First-principles data

AlB5N6 (No. 156) (at 10 GPa) was studied in r2SCAN meta-GGA (remark: without LO-TO splitting), where its ω_max(Γ) equals 1298 cm⁻¹.
ZrTi2Se6 (P-3m1) (-3.6% uniaxial strain along [1-100]) was studied in DFT-LDA (remark: without LO-TO splitting), where its ω_max(Γ) equals 318 cm⁻¹.
Within SevenNet-l3i5 (machine-learned potential), MgTiCuZn (No. 216) (remark: without LO-TO splitting) is found to have an ω_max(Γ) of 265 cm⁻¹.
Within r2SCAN meta-GGA, ordered CsSi0.5Ge0.5H3 (No. 6) (remark: without LO-TO splitting) is found to have an ω_max(Γ) of 1953 cm⁻¹.